First-principles data

At the HSE06 level, a (010)-oriented HfZrVN3 surface in Imm2, no. 44 (8.9 Å thin film) shows a work function Φ of 2.0 eV.